At the r2SCAN+U level, the (001) Cr₂MnNa₂O₆ surface (space group #12) shows an ionization potential (IP) of 1.68 eV.

At the r2SCAN+rVV10 level, Cu3TaTe4 (space group P-43m) shows a modulus of rigidity (G) of 25 GPa and an E of 62 GPa.

At the r2SCAN+rVV10 level, InPtMg (space group #62) shows a crystallographic density Dx of 9.98 g/cc, a decomposition energy (negative if stable) of 34 meV/atom, a cohesion energy of 4.16 eV/atom and a DOS at the Fermi level of 0.31 per eV per atom.

According to r2SCAN meta-GGA, the (105) Ni₂TbSi₂ surface (space group #139) (no spin) has a work function of 3.88 eV.